First-principles data

We ran CCSD(T)//ωB97X-D3(BJ) on ZrF₄ + HI → ZrF₃I + HF (gas-phase protonolysis) (remark: the same calculation in ωB97M-V missed its lab check on activation energies; the saddle lies below the separated products; its basis overbinds saddles with such heavy atoms, so the barrier is probably too low) and found that its 298 K activation enthalpy for the singlet channel measured from the separated-reactant asymptote is 28.8 kJ/mol.

We ran PBE0-D3(BJ) on the gas-phase reaction ZnMe(NHEt) → ZnMe(NH2) + C2H4 (remark: not checked against measurements) and found that its ΔH‡ (298 K), one step is 252.0 kJ/mol and its single-step entropy of the transition state relative to the reactants at 298 K and 1 bar is -1 J/(mol K).

When the gas-phase reaction Zn(NEt2)2 → Zn(NHEt)(NEt2) + C2H4 is calculated with CCSD(T)//PBE0-D3(BJ) (remark: not checked against measurements), the ΔH‡ (298 K), one step is 264.6 kJ/mol.

When the Ta(N(CH₃)₂)4(SiH₃) + HN(CH₃)₂ product channel of the gas-phase Ta(N(CH₃)₂)5 + SiH₄ reaction is calculated with ωB97M-V//ωB97X-D3(BJ) (remark: not checked against measurements), the 298 K activation enthalpy for the singlet channel measured from the separated-reactant asymptote is 125.3 kJ/mol.

When the gas-phase reaction Si(OCH3)3(CH2CH2CH3) + HOSiH2OSiH2OH → Si(OCH3)2(CH2CH2CH3)(OSiH2OSiH2OH) + CH3OH (second reactant: a molecular model of a pair of neighbouring silanols; surface modeled: silica) is calculated with PW6B95-D3(BJ)//ωB97X-D3(BJ) (remark: not checked against measurements; a proton relay through the neighboring OH wasn't searched, and can be far lower), the 298 K activation enthalpy for the singlet channel measured from the separated-reactant asymptote is 54.8 kJ/mol.

We ran PBE0-D3(BJ) on the gas-phase reaction ReO3Me + H2O → ReO3(OH) + CH4 (remark: not checked against measurements; the barrier from the reactants' complex may be much higher) and found that its apparent enthalpy barrier of the single step at 298 K, relative to infinitely separated reactants is 139.8 kJ/mol and its ΔS^‡ of the elementary step at 298 K and 1 bar, vs. separated reactants is -145 J/(mol K).

When the gas-phase protolysis NbCl5 + HI → NbCl4I + HCl is calculated with PW6B95-D3(BJ)//ωB97X-D3(BJ) (remark: the same calculation in ωB97M-V missed its lab check on activation energies), the 298 K activation enthalpy for the singlet channel measured from the separated-reactant asymptote is 20.8 kJ/mol.

We ran ωB97M-V//ωB97X-D3(BJ) on the gas-phase reaction MoO2Br2 + SiH(OSiH3)3 → MoH(O)(OSi(OSiH3)3)Br2 (second reactant: a molecular model of a hydride; surface modeled: silica) (remark: not checked against measurements) and found that its 298 K activation enthalpy for the singlet channel measured from the separated-reactant asymptote is 64.8 kJ/mol.